First-principles data

According to transition-state theory on rev-vdW-DF2//r²SCAN+rVV10 (no better than guessing on published processes), the initial uptake of bis(cyclopentadienyl)dihydridomolybdenum with no inhibitor on bare W(110) versus amorphous Si3N4 with 4.3 NH2 and 4.3 NH per nm² (precursor at 10 Pa) (remark: this method missed its lab check on sticking probabilities; first steps on ideal surfaces, not a film's selectivity; one patch of a glass that a learned potential made; the slab has a lower form; this approach missed its lab check on selectivity; uptake on W(110) may be too high) has a log10 of the uptake rate on W(110) over that on Si3N4 (150 °C) of 21.3, a log10 of the uptake rate on W(110) over that on Si3N4 (250 °C) of 18.3 and a log10 of the uptake rate on W(110) over that on Si3N4 (350 °C) of 16.2. At the rev-vdW-DF2 level, Mo(110) with one Mo atom 2.1 Å below the surface replaced by P shows a height of P above the clean surface's top atoms of -2.19 Å, a displacement of P from the lattice site of 0.06 Å, a distance from P to the nearest Mo of 2.60 Å, a Bader charge of P of -0.83 e and a largest displacement of a host atom of 0.12 Å. According to harmonic transition-state theory on rev-vdW-DF2, the reaction AlH2(dmap)* → AlH(dmap)* + H* on Al/Ni-terminated NiAl(110) (dmap: 1-dimethylamino-2-propoxide) (remark: this method missed its lab check on barriers) has a log10 of the forward rate constant in s⁻¹ (200 °C) of 11.8, a log10 of the forward rate constant in s⁻¹ (300 °C) of 12.0, a log10 of the forward rate constant in s⁻¹ (400 °C) of 12.1, a log10 of the backward rate constant in s⁻¹ (300 °C, per site at unit coverages) of 10.0 and a log10 of the reaction probability per collision from the gas (300 °C) of 0.0. At the HSE06 level, the point defect Tc_i in diamond cubic Si (lowest-energy configuration for each charge state) shows a transition level above the valence band top at a hydrostatic volume change of -1.5% (+1/0) of 0.609 eV, a transition level above the valence band top at a hydrostatic volume change of +1.5% (+1/0) of 0.627 eV, a transition level above the valence band top at -2% biaxial strain in the (001) plane in the most favourable orientation (+1/0) of 0.464 eV, a transition level above the valence band top at +2% biaxial strain in the (001) plane in the most favourable orientation (+1/0) of 0.430 eV, a transition level above the valence band top at -1% strain under uniaxial stress along [110] in the most favourable orientation (+1/0) of 0.533 eV and a transition level above the valence band top at +1% strain under uniaxial stress along [110] in the most favourable orientation (+1/0) of 0.575 eV. At the r²SCAN level, ZrRu3C (space group Pm-3m) (r2SCAN structure) shows a ballistic conductance per area (across the (001) plane) of 0.479 ×10¹⁵ S/m², a ballistic conductance per area (across the (110) plane) of 0.440 ×10¹⁵ S/m² and a ballistic conductance per area (across the (111) plane) of 0.451 ×10¹⁵ S/m². At the PBE0-D3(BJ)//ωB97X-D3(BJ) level, the gas-phase ligand exchange Rh(CH2CHCHCH2)Cp + AlCl3 → Rh(CH2CHCHCH2)Cl + AlCpCl2 (remark: not checked against measurements) shows a transition-state enthalpy at 298 K (relative to the separated reactants, singlet path, step 1 of 2) of -14.6 kJ/mol. According to B2GP-PLYP-D3(BJ)//ωB97X-D3(BJ), the gas-phase dissociative electron attachment e⁻ + MoCp(NO) → MoCp⁻ + NO (remark: not checked against measurements; a ground state's spin is unsure) has a thermochemical threshold energy at 0 K of 2.30 eV. According to RPBE//rev-vdW-DF2, an adlayer of CH2CHCHCH2 on Rh(211) (1.07 nm² cell) (remark: at best metastable in rev-vdW-DF2; a forced packing, past saturation) has a mean adsorption energy per adsorbate (negative if bound) (4.7 per nm²) of 0.07 eV. At the binary-encounter-Bethe (BEB) theory on Hartree-Fock orbitals with an ωB97M-V threshold level, gaseous PCl2(OEt) (name: dichloro(ethoxy)phosphine) (remark: not checked against measurements) shows an electron-impact ionization rate coefficient (Maxwellian electrons, kT = 2 eV) of 2.4e-16 m³/s, an electron-impact ionization rate coefficient (Maxwellian electrons, kT = 3 eV) of 2.3e-15 m³/s, an electron-impact ionization rate coefficient (Maxwellian electrons, kT = 5 eV) of 1.7e-14 m³/s and an electron-impact ionization rate coefficient (Maxwellian electrons, kT = 10 eV) of 9.7e-14 m³/s. At the PBEsol level, Pca21-phase Hf0.5Zr0.5O2 doped with 12.5% La and 6.25% Ge (cation-site basis) and containing 3.12% compensating O vacancies (O-site basis) (no applied stress, random alloy modelled by one Hf13Zr13La4Ge2O62 SQS, single-domain, axis convention: 1 the longest axis, 3 parallel to P on the fluorite-referenced branch) (remark: not checked against measurements) shows a piezoelectric constant d33 of -1.1 pm/V, a piezoelectric constant d31 of 0.3 pm/V, a piezoelectric constant d32 of -0.9 pm/V, a piezoelectric constant d15 of 6.9 pm/V, a piezoelectric constant d24 of 20.1 pm/V and a piezoelectric constant d33,f of a clamped film (along c) of -1.35 pm/V. According to LAK on r²SCAN geometries, an O atom (bonded to 2 Ga and 1 Zn; 2.85 Å from the defect) at an O vacancy (charge 0; the missing O was bonded to 2 In and 2 Ga; nearest metals Ga at 1.5 Å, Ga at 1.7 Å, In at 2.3 Å, In at 2.4 Å and Ga at 3.4 Å) in amorphous mixed oxide of indium, gallium and zinc in the atomic proportions 4:1:1 (remark: such values missed their lab check; a learned potential made the glass; the structure isn't a minimum in HSE06) has a quadrupole coupling C_Q of ¹⁷O of 3.78 MHz. According to PBE0-D3(BJ)//ωB97X-D3(BJ), gaseous Mo(NtBu)Me⁻ (triplet, anion of: (tert-butylimido)(methyl)molybdenum) (remark: the singlet is spin-contaminated, so the true gap is probably about twice this) has an electronic energy of the singlet relative to the triplet of 0.30 eV. According to collision-limit rate theory on CCSD(T)//ωB97X-D3(BJ), the reaction of ZrCl4 with HCOOH to form Zr(HCOO)Cl3 and HCl in the gas phase (remark: the same calculation in ωB97M-V missed its lab check on rates; no saddle was found, and the real rate may be far lower) has a log10 of an upper bound on the rate constant in cm³ molecule⁻¹ s⁻¹ (100 °C, high-pressure limit) of -9.6, a log10 of an upper bound on the rate constant in cm³ molecule⁻¹ s⁻¹ (200 °C, high-pressure limit) of -9.6, a log10 of an upper bound on the rate constant in cm³ molecule⁻¹ s⁻¹ (300 °C, high-pressure limit) of -9.6 and a log10 of an upper bound on the rate constant in cm³ molecule⁻¹ s⁻¹ (400 °C, high-pressure limit) of -9.6. At the r²SCAN+rVV10 on rescaled rev-vdW-DF2 geometries level, a substitutional Mo atom in the top layer of Ir(100) (remark: the same calculation in rev-vdW-DF2 missed its lab check on pure metals; the real surface reconstructs, unlike this one) shows a substitution energy (Mo taken from solid Mo, Ir returned to solid Ir) of -0.55 eV and a segregation energy (from the like site 3.8 Å deep, negative if this site is favored) of 0.45 eV. According to PBE0-D3(BJ)/SMD//B3LYP-D4 with no outer waters, the reaction [Mn(H2O)6]²⁺ + C2H3N3 ⇌ [Mn(C2H3N3)(H2O)5]²⁺ + H2O in aqueous solution (ligand, in any protonation state: 1,2,4-triazole) (remark: the same calculation in ωB97M-V/SMD missed its lab check; the method's mean absolute error on like measurements is 8.8 log units) has a log10 of the binding constant at 25 °C of 0.4. At the rev-vdW-DF2 level, the reaction CCCC* → 2 C2* on Ni-terminated δ-Ni2Si(100) (axes b < a < c) (remark: this method missed its lab check) shows an activation barrier from the adsorbed reactant of 0.99 eV.